First-principles data

Formula & Symmetry & Functional & Mean electron mass [electron masses] \\
\hline
Cu2GeSeS2 & Cc, No. 9 & HSE06 hybrid DFT & 0.16 \\
CsSrBiBr6 & P312, No. 149 & HISS & 0.96 \\